Calculated properties

At the r2SCAN level, N on O's site in cubic Y2O3 (Ia-3) (net spin 0 μB at charge +1 and 1 μB at charge 0) (remark: one charge is never the lowest (negative U); the spin is unsure; one vibration describes it poorly; such values missed their lab check) shows an effective vibrational energy ħΩ of the charge +1 state along the +1/0 configuration coordinate of 65 meV, an electron–phonon coupling strength (Huang–Rhys factor) in charge state 0, from the geometry of charge state +1 of 100 and an effective vibrational energy ħΩ of the charge 0 state along the +1/0 configuration coordinate of 38 meV.
According to r2SCAN, a Zn_{Ti} center in anatase TiO2 (net spin 2 μB at charge +2 and 1 μB at charge +1) (remark: the same atoms are lower as another defect; one charge would lose its carrier to a band; such values missed their lab check) has an effective vibrational energy ħΩ of the charge +2 state along the +2/+1 configuration coordinate of 30 meV, a Franck–Condon shift dFC in charge state +1, from the geometry of charge state +2 of 1.00 eV, an electron–phonon coupling strength (Huang–Rhys factor) in charge state +1, from the geometry of charge state +2 of 20, an effective vibrational energy ħΩ of the charge +1 state along the +2/+1 configuration coordinate of 44 meV and a PL FWHM (0 K, electron capture, initial charge +2) of 0.61 eV.
At the DD-r2SCAN level, a Pt_{i} center in zinc-blende GaAs (F-43m) (net spin 1 μB at charge +1 and 0 μB at charge 0) (remark: such values missed their lab check) shows an effective vibrational energy ħΩ of the charge +1 state along the +1/0 configuration coordinate of 9 meV, a Franck–Condon shift dFC in charge state 0, from the geometry of charge state +1 of 0.25 eV, an electron–phonon coupling strength (Huang–Rhys factor) in charge state 0, from the geometry of charge state +1 of 24, an effective vibrational energy ħΩ of the charge 0 state along the +1/0 configuration coordinate of 10 meV and a PL FWHM (0 K, electron capture, initial charge +1) of 0.11 eV.
According to HSE06, Ag on Zn's site next to a vacancy of Zn in wurtzite ZnO (P63mc) (net spin 2 μB at charge +1 and 1 μB at charge 0) (remark: the spin is unsure; such values missed their lab check) has an effective vibrational energy ħΩ of the charge +1 state along the +1/0 configuration coordinate of 20 meV, a Franck–Condon shift dFC in charge state 0, from the geometry of charge state +1 of 0.79 eV, an electron–phonon coupling strength (Huang–Rhys factor) in charge state 0, from the geometry of charge state +1 of 27 and an effective vibrational energy ħΩ of the charge 0 state along the +1/0 configuration coordinate of 24 meV.
According to HSE06, a Sr_{La} center in A-La2O3 (net spin 1 μB at charge 0 and 0 μB at charge -1) (remark: the same atoms are lower as another defect; such values missed their lab check) has an effective vibrational energy ħΩ of the charge 0 state along the 0/-1 configuration coordinate of 20 meV, a Franck–Condon shift dFC in charge state -1, from the geometry of charge state 0 of 1.07 eV, an electron–phonon coupling strength (Huang–Rhys factor) in charge state -1, from the geometry of charge state 0 of 39, an effective vibrational energy ħΩ of the charge -1 state along the 0/-1 configuration coordinate of 22 meV and a PL FWHM (0 K, electron capture, initial charge 0) of 0.45 eV.
According to r2SCAN, a B_{Ge} center in alpha-quartz GeO2 (P3_121) (net spin 2 μB at charge +1 and 1 μB at charge 0, in a metastable form at charge +1) (remark: the same atoms are lower as another defect; one charge would lose its carrier to a band; depends on the cell's size; such values missed their lab check) has an effective vibrational energy ħΩ of the charge +1 state along the +1/0 configuration coordinate of 17 meV, a Franck–Condon shift dFC in charge state 0, from the geometry of charge state +1 of 0.40 eV, an electron–phonon coupling strength (Huang–Rhys factor) in charge state 0, from the geometry of charge state +1 of 7.3, an effective vibrational energy ħΩ of the charge 0 state along the +1/0 configuration coordinate of 27 meV and a PL FWHM (0 K, electron capture, initial charge +1) of 0.41 eV.
At the r2SCAN level, the Al_{Ga}-Li_{Ga} associate in alpha-GaN (net spin 3 μB at charge +1 and 2 μB at charge 0) (remark: the same atoms are lower as another defect; the spin is unsure; one charge would lose its carrier to a band; such values missed their lab check) shows an effective vibrational energy ħΩ of the charge +1 state along the +1/0 configuration coordinate of 26 meV, a Franck–Condon shift dFC in charge state 0, from the geometry of charge state +1 of 0.24 eV, an electron–phonon coupling strength (Huang–Rhys factor) in charge state 0, from the geometry of charge state +1 of 4.3 and an effective vibrational energy ħΩ of the charge 0 state along the +1/0 configuration coordinate of 38 meV.
At the r2SCAN level, the Al_{Si}-C_{Si} associate in alpha-quartz SiO2 (net spin 1 μB at charge 0 and 0 μB at charge -1) (remark: one vibration describes it poorly; such values missed their lab check) shows an effective vibrational energy ħΩ of the charge 0 state along the 0/-1 configuration coordinate of 29 meV, an electron–phonon coupling strength (Huang–Rhys factor) in charge state -1, from the geometry of charge state 0 of 34, an effective vibrational energy ħΩ of the charge -1 state along the 0/-1 configuration coordinate of 64 meV and a PL FWHM (0 K, electron capture, initial charge 0) of 0.53 eV.